Computed values

formula & space group & case & functional & remark & γ_surf [J/m2] \\
\hline
Sc2Te3 & R-3c & (0001) surface, 9.9 Å film & DFT (r2SCAN) & - & 0.05 \\
F4Tl2Zn & I4/mmm, #139 & (100) slab, slab thickness = 8.2 Å & HISS & doubtful: it includes the strain energy of another functional's geometry & 0.20 \\